a (10$\bar{1}$0)-oriented HfInNTi surface (P$\bar{3}$m1) (film thickness 8.2 Å) was studied in BEEF-vdW (remark: doubtful: it includes the strain energy of another functional's geometry), where its surface energy equals 2.08 J/m2.

Within PET-OMat-S (machine-learned potential), a (11$\bar{2}$0)-oriented Ag$_{2}$Ca$_{2}$Ge$_{2}$La surface (R$\bar{3}$m) (film thickness 11.4 Å) is found to have a surface energy of 0.77 J/m2.

Within hybrid DFT (HSE06), a (11$\bar{2}$0)-oriented CuMoNi surface (P$\bar{6}$m2) (film thickness 4.1 Å) (remark: doubtful: it includes the strain energy of another functional's geometry) is found to have a surface energy of 2.28 J/m2.

a (10$\bar{1}$1)-oriented HgPb$_{2}$Sr$_{4}$ surface (R$\bar{3}$m) (film thickness 9.6 Å) was studied in DFT (r2SCAN), where its surface energy equals 0.76 J/m2.

Within DFT (PBEsol), a (10$\bar{1}$1)-oriented mu-phase Ni$_{6}$Ta$_{7}$ surface (film thickness 4.2 Å) is found to have a surface energy of 3.02 J/m2.

Within DFT-LDA, the (010) surface of GaS (Pnnm) (9.3 Å film) (remark: doubtful: it includes the strain energy of another functional's geometry) is found to have a surface energy of 1.07 J/m2.

Within DFT (PBEsol), a (100)-oriented SiTiW surface (Pnma) (film thickness 10.0 Å) is found to have a surface energy of 3.32 J/m2.

Within PBEsol+SOC, a (110)-oriented AlNiPdRh surface (F$\bar{4}$3m) (film thickness 6.3 Å) is found to have a surface energy of 1.97 J/m2.

Within MACE-MPA-0 (machine-learned potential), a (010)-oriented FeLa$_{2}$RuSi$_{4}$ surface (Amm2) (film thickness 10.5 Å) is found to have a surface energy of 1.43 J/m2.

a (10$\bar{1}$1)-oriented Cr$_{7}$Mo$_{6}$ surface (R$\bar{3}$m) (film thickness 12.3 Å) was studied in HISS (remark: doubtful: it includes the strain energy of another functional's geometry), where its surface energy equals 3.20 J/m2.

a (100)-oriented LiNaO$_{4}$Se surface (I$\bar{4}$) (film thickness 5.3 Å) was studied in DFT (r2SCAN), where its surface energy equals 0.26 J/m2.

Within hybrid DFT (HSE06), the (110) surface of SrCuGe (I41md) (6.1 Å film) (remark: doubtful: it includes the strain energy of another functional's geometry) is found to have a surface energy of 0.83 J/m2.

a (110)-oriented ScV$_{2}$ surface (I4/mmm) (film thickness 11.2 Å) was studied in DFT (PBEsol), where its surface energy equals 2.11 J/m2.

Within DFT (PBEsol), the (100) surface of Rh2InP (Pmmn) (7.1 Å film) is found to have a surface energy of 1.54 J/m2.

a (11$\bar{2}$0)-oriented K$_{5}$P$_{2}$Rb surface (P3m1) (film thickness 8.5 Å) was studied in PET-OMAD-S (machine-learned potential), where its surface energy equals 0.22 J/m2.

a (110)-oriented LaPd$_{2}$Sc surface (P4/mmm) (film thickness 7.2 Å) was studied in hybrid DFT (HSE06) (remark: doubtful: it includes the strain energy of another functional's geometry), where its surface energy equals 0.87 J/m2.

Within DFT (PBEsol), a (010)-oriented CuRb$_{2}$S$_{4}$V surface (Fddd) (film thickness 6.6 Å) is found to have a surface energy of 0.24 J/m2.

Within MACE-MPA-0 (machine-learned potential), a (001)-oriented N$_{2}$WY surface (Pnma) (film thickness 5.2 Å) is found to have a surface energy of 1.80 J/m2.

Within HISS, a (111)-oriented In$_{3}$Sn surface (Pm$\bar{3}$m) (film thickness 8.1 Å) (remark: doubtful: it includes the strain energy of another functional's geometry) is found to have a surface energy of 0.33 J/m2.

Within DFT-LDA, the (100) facet of silver aluminum sulfide (AgAlS$_{2}$) (Pna2$_{1}$) (film thickness 6.6 Å) (remark: doubtful: it includes the strain energy of another functional's geometry) is found to have a surface energy of 0.32 J/m2.

Within DFT (PBEsol), the (100) surface of MgGa2SiN4 (I-42m) (4.5 Å film) is found to have a surface energy of 3.18 J/m2.

Within hybrid DFT (HSE06), a (11$\bar{2}$0)-oriented F$_{6}$GaNiTl surface (P312) (film thickness 7.8 Å) is found to have a surface energy of 0.42 J/m2.

a (100)-oriented MnS$_{3}$Zr surface (P2$_{1}$/m) (film thickness 13.9 Å) was studied in DFT-LDA (remark: doubtful: it includes the strain energy of another functional's geometry), where its surface energy equals 1.14 J/m2.

a (110)-oriented BiInRh surface (F$\bar{4}$3m) (film thickness 11.4 Å) was studied in hybrid DFT (HSE06) (remark: doubtful: it includes the strain energy of another functional's geometry), where its surface energy equals 0.79 J/m2.

Within DFT-LDA, a (11$\bar{2}$0)-oriented CCrTi surface (R3m) (film thickness 10.3 Å) (remark: doubtful: it includes the strain energy of another functional's geometry) is found to have a surface energy of 3.25 J/m2.

Within r2SCAN-L, the (10-11) surface of D019 Ti3Sn (P63/mmc) (6.9 Å film) (remark: doubtful: it includes the strain energy of another functional's geometry) is found to have a surface energy of 1.87 J/m2.

Within DFT (PBEsol), a (010)-oriented AuCoK$_{2}$O$_{4}$ surface (Amm2) (film thickness 6.6 Å) is found to have a surface energy of 0.22 J/m2.

a (001)-oriented rock-salt strontium polonide surface (film thickness 6.8 Å) was studied in PBEsol+SOC (remark: doubtful: it includes the strain energy of another functional's geometry), where its surface energy equals 0.29 J/m2.

The (110) facet of cesium hexafluorotitanate (Cs$_{2}$TiF$_{6}$) (Fm$\bar{3}$m) (film thickness 9.5 Å) was studied in DFT (PBEsol), where its surface energy equals 0.13 J/m2.

Within PET-MAD-S 1.6 (machine-learned potential), the (110) surface of LaScAgGa (F-43m) (7.6 Å film) is found to have a surface energy of 0.98 J/m2.

Within DFT (r2SCAN), a (001)-oriented Ti$_{8}$Zn surface (I4/mmm) (film thickness 3.9 Å) is found to have a surface energy of 1.67 J/m2.

a (110)-oriented Bi$_{2}$MgSr$_{2}$ surface (Cmc2$_{1}$) (film thickness 9.4 Å) was studied in DFT (PBEsol), where its surface energy equals 0.76 J/m2.